Computed values

Crystal & Space group & System & Method & Remark & Result \\
\hline
InGaAlN$_3$ & Cmc2$_1$, No. 36 & (010)-plane biaxial strain: +0.5% & CHGNet 0.3.0 (machine-learned potential) & - & strain energy per atom 0.402 meV/atom; mean in-plane stress σ$_∥$ (positive = tensile) 0.971 GPa \\
GaAlSb$_2$ & Cm, No. 8 & [010] axis strained by +3%, remaining dimensions unchanged & PBE & - & strain energy per atom 6.873 meV/atom; tension-positive uniaxial stress 2.534 GPa \\
PdAu$_3$Sn & P3m1, No. 156 & -2.25% biaxial strain in (0001), no Poisson relaxation & PET-OMAD-S (machine-learned potential) & - & strain energy per atom 18.36 meV/atom; mean in-plane stress σ$_∥$ (positive = tensile) -7.291 GPa \\
Zn$_5$SeTe$_4$ & Imm2, No. 44 & (001)-plane biaxial strain: +0.75% & r²SCAN & - & strain energy per atom 0.636 meV/atom; mean in-plane stress σ$_∥$ (positive = tensile) 0.527 GPa \\
WTiO$_4$ & Pnc2, No. 30 & -2.4% [100] uniaxial strain & PET-OMAD-S (machine-learned potential) & - & strain energy per atom 4.730 meV/atom; tension-positive uniaxial stress -5.880 GPa \\
Zn$_2$SSe & P-4m2, No. 115 & +1.5% biaxial strain in (001), no Poisson relaxation & Stillinger-Weber (force field) & - & strain energy per atom 5.171 meV/atom; mean in-plane stress σ$_∥$ (positive = tensile) 2.505 GPa \\
4H-carborundum & P6$_3$mc, No. 186 & +0.8% [1-100] uniaxial strain & GFN1-xTB (tight binding) & - & strain energy per atom 0.788 meV/atom; tension-positive uniaxial stress 2.795 GPa \\
BaCdPF & P4/nmm & +3% biaxial strain in the (001) plane & MACE-MPA-0 (machine-learned potential) & - & strain energy per atom 9.907 meV/atom; mean in-plane stress σ$_∥$ (positive = tensile) 2.161 GPa \\
InGaAlAs3 & P3m1 & +3.6% shear strain between [0001] and [11-20] & SevenNet-0 (machine-learned potential) & - & strain energy per atom 1.933 meV/atom; shear stress σ$_s$ 0.694 GPa \\
hcp elemental silver & P6$_3$/mmc, No. 194 & (0001)-plane biaxial strain: -2.4% & PBE+D3(BJ) & doubtful & strain energy per atom 13.78 meV/atom \\
CuBiOTe & P4/nmm, No. 129 & (001)-plane biaxial strain: -1% & MS2 & - & strain energy per atom 2.049 meV/atom; mean in-plane stress σ$_∥$ (positive = tensile) -1.503 GPa \\
Cu2O & Pn-3m & +3% uniaxial strain along [111], other dimensions held & PBEsol & - & strain energy per atom 3.016 meV/atom; tension-positive uniaxial stress 3.889 GPa \\
Co$_4$GeSi$_3$ & R3, No. 146 & [11-20] axis strained by +2%, remaining dimensions unchanged & GFN1-xTB (tight binding) & - & strain energy per atom 3.956 meV/atom; tension-positive uniaxial stress 5.308 GPa \\
V2SiN2S2 & P-6m2 & -1.6% biaxial strain in the (0001) plane & PBE & - & strain energy per atom 9.671 meV/atom; mean in-plane stress σ$_∥$ (positive = tensile) -8.369 GPa \\
K3TaNb2O9 & Cmmm & -0.8% biaxial strain in the (001) plane & MACE-MPA-0 (machine-learned potential) & - & strain energy per atom 2.137 meV/atom; mean in-plane stress σ$_∥$ (positive = tensile) -3.291 GPa \\
PbMg$_2$SeTe$_2$ & Imm2, No. 44 & +1% [010] uniaxial strain & BLYP+D3 & - & strain energy per atom 0.142 meV/atom; tension-positive uniaxial stress 0.097 GPa \\
GaAl$_2$B$_2$N$_5$ & Cm, No. 8 & +1% [001] uniaxial strain & PBEsol & - & strain energy per atom 0.873 meV/atom; tension-positive uniaxial stress 3.406 GPa \\
Cs$_2$ZnS$_2$ & Ibam, No. 72 & (001)-plane biaxial strain: +4.5% & LDA & - & strain energy per atom 16.11 meV/atom; mean in-plane stress σ$_∥$ (positive = tensile) 1.769 GPa \\
HfTiSi2O8 & I-4m2 & -2.4% biaxial strain in the (001) plane & PET-OMat-S (machine-learned potential) & - & strain energy per atom 14.09 meV/atom; mean in-plane stress σ$_∥$ (positive = tensile) -9.405 GPa \\
TaNbMo$_2$Ir$_4$Si$_4$ & Pm, No. 6 & -2.4% biaxial strain in (001), no Poisson relaxation & PBEsol & doubtful & strain energy per atom 34.52 meV/atom \\
Cs$_4$NaLiSb$_2$Cl$_{12}$ & I4/mmm, No. 139 & -2% [001] uniaxial strain & PET-OMat-S+D3(BJ) (machine-learned potential) & - & strain energy per atom 1.966 meV/atom; tension-positive uniaxial stress -1.062 GPa \\
Sn$_3$GeO$_8$ & Immm, No. 71 & (100)-plane biaxial strain: +1.5% & rigid-ion Morse (force field) & - & strain energy per atom 6.610 meV/atom; mean in-plane stress σ$_∥$ (positive = tensile) 6.090 GPa \\
MgNiCr$_4$O$_8$ & F-43m, No. 216 & +3.6% biaxial strain in (111), no Poisson relaxation & PET-OMat-S (machine-learned potential) & - & strain energy per atom 31.84 meV/atom; mean in-plane stress σ$_∥$ (positive = tensile) 11.95 GPa \\
NiSi (nickel monosilicide) & Pmmn, No. 59 & (001)-plane biaxial strain: +3.6% & PET-OMAD-S (machine-learned potential) & - & strain energy per atom 26.10 meV/atom; mean in-plane stress σ$_∥$ (positive = tensile) 9.745 GPa \\
VTiCN & P4/mmm, No. 123 & +1% [001] uniaxial strain & PBEsol & doubtful & strain energy per atom 1.528 meV/atom \\
Ga$_2$Al$_2$SbPAs$_2$ & Aem2, No. 39 & (010)-plane biaxial strain: -4.5% & PBEsol & - & strain energy per atom 44.69 meV/atom; mean in-plane stress σ$_∥$ (positive = tensile) -6.670 GPa \\
Sc$_3$InN$_4$ & Cmmm, No. 65 & (001)-plane biaxial strain: +2.4% & PET-OMat-S (machine-learned potential) & - & strain energy per atom 16.63 meV/atom; mean in-plane stress σ$_∥$ (positive = tensile) 9.149 GPa \\
SnWO$_5$ & Pm, No. 6 & +1.2% [001] uniaxial strain & PBE & - & strain energy per atom 0.545 meV/atom; tension-positive uniaxial stress 0.998 GPa \\
CoAg$_2$Al & P3m1, No. 156 & +1.5% [11-20] uniaxial strain & EAM (force field) & - & strain energy per atom 1.275 meV/atom; tension-positive uniaxial stress 1.715 GPa \\
Si2GeO6 & C222 & +2.4% uniaxial strain along [100] & rigid-ion Morse (force field) & - & strain energy per atom 3.154 meV/atom; tension-positive uniaxial stress 2.856 GPa \\
CdHgZn$_2$S$_4$ & P3m1, No. 156 & (0001)-plane biaxial strain: -1% & r²SCAN & - & strain energy per atom 1.676 meV/atom; mean in-plane stress σ$_∥$ (positive = tensile) -1.110 GPa \\
NbMo$_3$N$_4$ & P-6m2, No. 187 & (10-10)-plane biaxial strain: -1% & PET-OMat-S (machine-learned potential) & - & strain energy per atom 4.540 meV/atom; mean in-plane stress σ$_∥$ (positive = tensile) -7.207 GPa \\